Calculated properties

Crystal & Space group & Case & Functional & Remark & Result \\
\hline
HfO2 & - & recoiling O atom, monoclinic baddeleyite structure, axes a < b < c, β = 99°, bonded to 3 Hf, 192-atom cell at 0 K, kicked about 3° off [010], 40° from pointing at a bonded neighbour, on a line that passes 1.2 Å from the O atom 2.5 Å ahead, one trajectory after a recoil of 22.6 eV & r2SCAN molecular dynamics & - & distance of the struck atom from its site (at 2.73 fs) 0.44 Å; distance of the struck atom from its site (at 4.1 fs) 0.66 Å; distance of the struck atom from its site (at 5.5 fs) 0.86 Å; distance of the struck atom from its site (at 8.56 fs) 1.25 Å; distance of the struck atom from its site (at 12.8 fs) 1.74 Å; distance of the struck atom from its site (at 19.09 fs) 2.39 Å \\
non-crystalline In–Ga–Zn oxide with [In]:[Ga]:[Zn] = 1:4:1 & - & Ga atom (bonded to 4 O; 2.54 Å from the defect) at an O vacancy holding two H (charge +2; as one H on metal and a hydroxyl; the missing O was bonded to 3 Ga; nearest metals Ga at 1.5 Å, Zn at 2.9 Å, Ga at 3.0 Å, Ga at 3.0 Å and Ga at 3.0 Å) & r2SCAN meta-GGA & not checked against measurements; a learned potential made the glass; includes a lasting rearrangement of the glass; without the cell's charged background, about 0.2 eV higher per unit of positive charge; with the core hole its sign may differ & initial-state Ga 1s binding-energy shift (relative to its element's mean in the defect-free film) 0.38 eV; initial-state Ga 1s binding-energy shift (relative to the same atom without the defect) 0.39 eV \\
hydroxylated α-cristobalite SiO2(101) with 4.9 single silanols per nm² & - & reaction O-Si(OEt)3* + H2O → O-Si(OH)(OEt)2* + EtOH (co-reactant's ligand exchange; following O-H* + Si(OEt)4 → O-Si(OEt)3* + EtOH; the grafted Si is bonded to one O of the surface), 1.63 nm² supercell & transition-state theory on RPBE//r2SCAN+rVV10 & r2SCAN+rVV10 missed its lab check on barriers; a higher saddle may lie on the way & log10 of the rate constant of crossing the barrier in s⁻¹ (from the adsorbed state, 300 °C) -2.1; log10 of the rate constant of crossing the barrier in s⁻¹ (from the adsorbed state, 400 °C) -0.1 \\
surface obtained by adding 6.3 O atoms per nm² to bare Al(100) & - & recoil ejection of O from the surface, momentum imparted along the outward normal to the topmost atom, O, held to the surface by 3 O-Al bonds, 1.27 nm² surface cell at 0 K & PBEsol on r2SCAN geometries & the same calculation in r2SCAN missed its lab check on differences between elements' cohesive energies & frozen-atom removal energy (to take neutral O far away with every atom frozen) 8.93 eV \\
gaseous Ga(OH2) & - & name: aquagallium & binary-encounter-Bethe (BEB) theory on G0W0 levels//ωB97X-D3(BJ) & not checked against measurements & total electron-impact ionization cross section at 8 eV 1.45 Å²; total electron-impact ionization cross section at 10 eV 2.18 Å²; total electron-impact ionization cross section at 12 eV 2.87 Å²; total electron-impact ionization cross section at 15 eV 3.78 Å²; total electron-impact ionization cross section at 20 eV 4.96 Å²; total electron-impact ionization cross section at 30 eV 6.37 Å² \\
rock salt lead selenide & Fm-3m & H on the Se site (H_Se) & HSE06 hybrid DFT & - & distance from the H atom to its nearest neighbour, Pb (charge +1) 2.24 Å; displacement of the H atom from the lattice site (charge +1) 1.03 Å \\
non-crystalline In-Ga oxide of metal composition In:Ga = 2:1 & - & O atom (of those within 4 Å) whose 1s level changes most at an O vacancy holding one H (charge +1) & HSE06 ΔSCF on r2SCAN geometries & not checked against measurements; a learned potential made the glass; without the cell's charged background, about 0.2 eV higher per unit of positive charge; some sites aren't minima in HSE06; some sites include a lasting rearrangement of the glass & core-level O 1s binding-energy shift (relative to its element's mean in the defect-free film, mean over the 3 sites where it's bonded to 4 In) 0.30 eV \\
ZrSiO4 & I41/amd & Y on Zr's site, charge 0, spin 1/2, about C1 symmetry, nucleus: O with 1 Si at 1.60 Å, 1 Zr at 2.16 Å and 1 Y at 2.37 Å, 2.46 Å from the atom with the most spin & PBEsol on HSE06 geometries & the defect's images may have set the spin's place & isotropic ¹⁷O hyperfine coupling a -1.93 MHz; axial ¹⁷O hyperfine coupling b (A∥ = a + 2b) -12.9 MHz; quadrupole coupling eQVzz/h of ¹⁷O 3.28 MHz; net spin on the atom (in its Voronoi cell) 0.080 electrons \\
bare tetragonal SrTiO3(001), SrO-ended & - & ordered monolayer of the thiol C12H26S (R-SH → RS* + H*, R = dodecyl, H* on a surface anion), molecules packed at 4.95 per nm², 3 to a cell & optB88-vdW on rev-vdW-DF2 geometries & not checked against measurements; protons moved, so the layer isn't quite the equation's product & reaction energy per molecule (from the uncoated surface and the gas, negative if favourable) -2.56 eV \\
gas-phase reaction of Ti(CH3CH(CH3)O)4 with HI to form Ti(CH3CH(CH3)O)3I and CH3CH(CH3)OH & - & - & PBE0-D3(BJ)//ωB97X-D3(BJ) & the same calculation in ωB97M-V missed its lab check on transition metals' reaction enthalpies & reaction enthalpy at 298 K -28.0 kJ/mol \\
BH(CH3)2(g) + BH3(g) → 2 BH2CH3(g) & - & - & collision-limit rate theory on CCSD(T)//ωB97X-D3(BJ) & not checked against measurements; no saddle was found, and the real rate may be far lower; the pair may be trapped as a complex & log10 of an upper bound on the rate constant in cm³ molecule⁻¹ s⁻¹ (100 °C, high-pressure limit) -9.3; log10 of an upper bound on the rate constant in cm³ molecule⁻¹ s⁻¹ (200 °C, high-pressure limit) -9.2; log10 of an upper bound on the rate constant in cm³ molecule⁻¹ s⁻¹ (300 °C, high-pressure limit) -9.2; log10 of an upper bound on the rate constant in cm³ molecule⁻¹ s⁻¹ (400 °C, high-pressure limit) -9.1 \\
indium- and tantalum-doped TiO2 anatase (1 In and 1 Ta in place of titanium in 16 formula units) & - & zero-stress geometry in Pm, lowest-energy atomic arrangement found, directions of the perfect anatase cell, taking a ≤ b & DFT (PBEsol) & the same calculation in PBEsol on the r2SCAN+rVV10 structure missed its lab check & optical permittivity along a 6.52; optical permittivity along b 6.48; optical permittivity along c 5.95 \\
otherwise H-terminated diamond (110) surface & - & reaction CH3* + H* → CH4(g) (recombinative desorption) at two bonded surface atoms (C-CH3 and C-H), 1.07 nm² supercell & r2SCAN+rVV10 & not checked against measurements & reaction energy (to the separated products) 1.93 eV; reaction energy (to the adsorbed products, before desorption) 1.78 eV; desorption energy of the gaseous product 0.15 eV \\
a shorted capacitor of polar (Pca21) Hf0.5Zr0.5O2 (001) between Ti-ended TiN(111) electrodes & - & 8 cation planes thick, ordered alloy, rock-salt TiN strained to fit the film, abrupt single-domain model, polarization counted from cubic fluorite, with Ru in place of the metal of the electrode's first plane at its top interface, polarized away from the top interface, at the interface that the polarization points away from & r2SCAN+rVV10 & not checked against measurements; the film became distorted at an interface; the film reconstructed here & areal density of contacts from the film's O to the electrode's Ru 22.7 per nm²; shortest length of contacts from the film's O to the electrode's Ru 2.15 Å; mean length of contacts from the film's O to the electrode's Ru 2.26 Å; areal density of contacts from the film's Zr to the electrode's Ru 11.4 per nm²; shortest length of contacts from the film's Zr to the electrode's Ru 2.71 Å; mean length of contacts from the film's Zr to the electrode's Ru 3.30 Å \\
non-crystalline In–Ga–Zn oxide with [In]:[Ga]:[Zn] = 2:1:3 & - & Zn atom (bonded to 4 O at 1.97 to 2.07 Å), pristine, quenched model 7 & r2SCAN with semicore states & such values missed their lab check; a learned potential made the glass & quadrupole coupling C_Q of ⁶⁷Zn -17.8 MHz \\
hydroxylated β-Ga2O3(010), with 5.8 terminal OH and 5.8 bridging OH per nm² & - & O atom (in C4H13N2OSn; bonded to H and Sn, and to Ga of the surface) of the adsorbed product of the step O-Sn(NMe2)3* + H2O → O-Sn(NMe2)2(OH)* + HNMe2 (earlier: Sn(NMe2)4 binds at O-H and loses NMe2 as HNMe2), coverage 0.73 per nm² & PBEsol ΔSCF on r2SCAN+rVV10 geometries & not checked against measurements; the product may have lower forms & core-level O 1s binding-energy shift (relative to O bonded to 2 H in gaseous H2O) -3.24 eV \\
Ti-for-W substitution in a freestanding 2H-phase WTe2 monolayer & - & - & r2SCAN+rVV10 & - & most stable charge with Fermi level in mid gap -1 e \\
cubic aluminum phosphide & - & Nb on the Al site (Nb_Al) & G₀W₀@r2SCAN + r2SCAN relaxation energies & less sure for a partly filled d or f shell; not converged with the cell's size; not checked against measurements & transition level above valence band (+2/+1) 0.67 eV \\
V_Si–H complex near the interface of Si4O5N2 on Si(001) & - & distance from interface 1 into the Si: 3.4 Å & HSE06 hybrid DFT & one site in one model; a nearby site is lower; a lower state of another sort isn't counted; not checked against measurements & binding energy (positive if bound) relative to interstitial H 5.5 Å into the Si (Fermi level at the VBM of Si) 1.74 eV; binding energy (positive if bound) relative to interstitial H 5.5 Å into the Si (Fermi level at the CBM of Si) 2.26 eV \\
Si3H8* → SiH3SiH2SiH2* + H* over Si-terminated NbSi2(10-12) in the presence of 7.8 CH3 per nm² & - & supercell area of 1.53 nm² & harmonic transition-state theory on optB88-vdW//rev-vdW-DF2 & the same calculation in rev-vdW-DF2 missed its lab check on clean surfaces' barriers; the surface itself rearranges; it may split as it lands; may include a further rebuilding of the surface; getting through the layer probably has a higher barrier & log10 of the forward rate constant in s⁻¹ (200 °C) 8.9; log10 of the forward rate constant in s⁻¹ (300 °C) 9.3; log10 of the forward rate constant in s⁻¹ (400 °C) 9.5 \\
anatase TiO2 & I41/amd & Al on Ti's site next to N on O's site, charge +4, C1 symmetry, local vibrational mode: the highest of 4 & RPBE at r2SCAN's lattice & its lab check passed, but had no case like this; the structure may be metastable in r2SCAN & harmonic wavenumber 1283 cm-1 \\
N_2O≡Si• dangling bond with added Cl, near the Si2N2O/Si(001) interface & - & a-Si2N2O side of interface 1, d = 3.5 Å & HSE06 hybrid DFT & one site in one model & net spin moment (charge state 0) 0.00 μB; length of the Cl atom's shortest bond, to Si (charge state 0) 1.964 Å; intrinsic atomic orbital (IAO) charge of the Cl atom (charge state 0) -0.23 e \\
Ru(0001) with one hcp-bound O atom per four top-layer Ru atoms (2×2 periodicity) & - & N atom (bonded to 2 H and C, and to Ru of the surface) of intact adsorbed MeNH2, 0.99 nm⁻² coverage & PBEsol ΔSCF on r2SCAN+rVV10 geometries & not checked against measurements & core-level N 1s binding-energy shift (relative to N bonded to 2 H and C in gaseous MeNH2, after adding the adsorbate-free surface's work function) -0.08 eV \\
elementary step CHCHCCHC* + * → CHCHCCH* + C* on Rh(100) & - & - & RPBE//rev-vdW-DF2 & - & activation barrier from the adsorbed reactant 1.06 eV \\
one calcium atom on an unsupported 1H-phase MoSe2 monolayer with one selenium vacancy on the upper side & - & - & rev-vdW-DF2 on r2SCAN+rVV10 geometries & the same calculation in r2SCAN+rVV10 missed its lab check & energy relative to an adatom on the pristine sheet (at its deepest site) -2.34 eV; energy relative to an adatom on the pristine sheet (at the transition state for passing through) 3.06 eV \\
amorphous In-Ga-Zn oxide (In:Ga:Zn = 1:3:6) & - & Ga atom (bonded to 4 O; 3.57 Å from the defect) at an O vacancy holding one H (charge +1; as H on metal; the missing O was bonded to 2 Ga and 1 Zn; nearest metals Ga at 1.8 Å, Ga at 1.8 Å, Zn at 2.6 Å, Zn at 3.2 Å and Ga at 3.4 Å) & r2SCAN meta-GGA & not checked against measurements; a learned potential made the glass; without the cell's charged background, about 0.2 eV higher per unit of positive charge; with the core hole its sign may differ & initial-state Ga 1s binding-energy shift (relative to its element's mean in the defect-free film) -0.47 eV; initial-state Ga 1s binding-energy shift (relative to the same atom without the defect) 0.06 eV \\
non-crystalline In-Ga oxide of metal composition In:Ga = 1:2 & - & O atom (bonded to 1 In and 3 Ga; to 2 In and 2 Ga without the defect; 3.95 Å from the defect) at an O vacancy (charge +2; the missing O was bonded to 2 In and 1 Ga; nearest metals In at 1.6 Å, Ga at 2.6 Å, In at 2.6 Å, Ga at 3.1 Å and Ga at 3.6 Å) & r2SCAN meta-GGA & not checked against measurements; a learned potential made the glass; includes a lasting rearrangement of the glass; without the cell's charged background, about 0.2 eV higher per unit of positive charge; with the core hole its sign may differ & initial-state O 1s binding-energy shift (relative to its element's mean in the defect-free film) 1.04 eV; initial-state O 1s binding-energy shift (relative to the same atom without the defect) 1.25 eV \\
hexagonal gallium nitride & - & Cd–vacancy complex (Cd_Ga–V_Ga), spin state with total moment 1 μB for defect charge +1 and 0 μB for defect charge 0 & DD-r2SCAN & the same atoms are lower as another defect & mass-weighted displacement ΔQ between the charge states (+1/0) 1.91 amu^½ Å; largest displacement of an atom between the charge states (+1/0) 0.13 Å \\
antipolar Pbca phase of HfO2 with La substituted on 12.5% of the cation sites and 3.12% of the O sites vacant for charge compensation & - & coherent with the (001) plane of the polar phase at 0% biaxial strain, in its own most stable orientation, one SQS supercell (Hf28La4O62) & r2SCAN+rVV10 & not checked against measurements & energy relative to the polar Pca21 film -1.5 meV per formula unit \\
rhombohedral LAO & - & F–vacancy complex (F_O–V_Al), q = -2 & r2SCAN meta-GGA & - & Bader charge of O (mean over 2 atoms 3.3 Å from the defect's centre) -1.56 e; Bader charge of O (mean over 2 atoms 3.4 Å from the defect's centre) -1.56 e; Bader charge of La (one atom 3.7 Å from the defect's centre) 2.14 e; Bader charge of Al (one atom 3.9 Å from the defect's centre) 2.51 e; Bader charge of Al (one atom 4.0 Å from the defect's centre) 2.51 e; Bader charge of Al (one atom 4.8 Å from the defect's centre) 2.51 e \\
pristine AlN(10-10) & - & Si atom (in H4Si2; bonded to 2 H and Si, and to N of the surface; one of 2 alike) of reacted Si2H6 (split into H4Si2 (on N) and 2 × H (on Al)), 1.08 nm⁻² coverage & r2SCAN ΔSCF on r2SCAN+rVV10 geometries & not checked against measurements; other products may be lower & core-level Si 2p3/2 binding-energy shift (relative to Si bonded to 3 H and Si in gaseous Si2H6) -0.41 eV; initial-state part of the Si 2p3/2 shift (relative to Si bonded to 3 H and Si in gaseous Si2H6) 1.27 eV; final-state (screening) part of the Si 2p3/2 shift (relative to Si bonded to 3 H and Si in gaseous Si2H6) -1.68 eV \\
an N dangling bond (backed by two Si and one Ga) near the interface of Si3N4 on the polar faces of Al0.25Ga0.75N & - & 1.4 Å into the amorphous Si3N4 from interface 1, the metal face, (0001), of Al0.25Ga0.75N against Si3N4, total charge 0, reaction: N-H → bare N + H on a nearby anion & HSE06 hybrid DFT & one path at one site in one model; not checked against measurements & reaction energy (final less initial state) 0.98 eV \\